| compound | space group | functional | E_above_hull [meV atom⁻¹] | volumetric mass density [g/cm^3] | E_form (SOC) [eV atom⁻¹] |
|---|---|---|---|---|---|
| BiCrO4 | Cmmm | r²SCAN+U | 145 | 7.64 | -1.475 |